Simulation summary

r2SCAN predicts that ThRhH4 (P21/m) has a ΔHf of -0.5 eV/atom.